Calculated properties

Calculations on an O atom (bonded to 1 In, 1 Ga and 2 Zn; 3.27 Å from the defect) at interstitial H (charge -1; as H on metal; nearest metals In at 1.9 Å, In at 1.9 Å, Ga at 2.8 Å, Ga at 2.8 Å and Zn at 3.2 Å) in amorphous InGaZnO4 with r²SCAN (remark: not checked against measurements; a learned potential made the glass; usually not the lowest form at this charge; includes a lasting rearrangement of the glass; without the cell's charged background, about 0.2 eV higher per unit of positive charge; with the core hole its sign may differ) yield an initial-state ΔBE(O 1s) vs. the O mean in the defect-free film of -0.27 eV and a defect-induced initial-state shift in the O 1s binding energy of the same atom of -0.18 eV.